Simulation summary

[r2SCAN] ordered Sn₀.₅Ge₀.₂₅Si₀.₂₅ (I2₁2₁2₁), P replacing Sn (PSn) (next to 2 Ge and 2 Sn), site fraction 1/16 (remark: doubtful): ΔE_sub = 0.50 eV